| Compound | Case | Method | Nearest-neighbour distance from the molecule's Ru to surface Pt [Å] | Nearest-neighbour distance from the molecule's C to surface Pt [Å] | Ru height of the precursor above the pristine layer's top heavy atom [Å] | net molecular charge in the adsorbed state (Bader partitioning) [e] |
|---|---|---|---|---|---|---|
| bare (111) face of platinum | tricarbonyl(trimethylenemethane)ruthenium adsorbed on a full inhibitor layer of trimethoxy(propyl)silane (bound by Si(nPr)(OMe)3 → SiC6H15O3* + ½ H2; 1.8 per nm²), less one molecule per cell,, 1.67 nm² cell | r2SCAN+rVV10 | 2.56 | 2.01 | -3.4 | -0.08 |